Calculated properties

Q: What does r²SCAN+rVV10 give for CrBiSe3 [P21/m, #11] (300 K)?
A: The median vg of heat-carrying phonons along the direction of lowest κ is 1.1 km/s and the median phonon scattering time for heat-carrying modes in the direction of poorest heat conduction is 140 ps.

Q: What does r²SCAN+rVV10 give for beta-InSe (600 K)?
A: The median vg of heat-carrying phonons along the direction of lowest κ is 0.98 km/s and the median phonon scattering time for heat-carrying modes in the direction of poorest heat conduction is 42 ps.

Q: What does r²SCAN+U give for VUO5 [Pbcm, #57] (300 K)?
A: The median phonon group velocity (heat-carrying modes, κ_max direction) is 3.7 km/s and the κ-weighted median phonon lifetime for transport along the most conductive direction is 5.7 ps.

Q: What does r²SCAN give for BiRbO2 [C2/c, #15] (300 K)?
A: The median phonon group velocity (heat-carrying modes, κ_max direction) is 1.6 km/s and the κ-weighted median phonon lifetime for transport along the most conductive direction is 15 ps.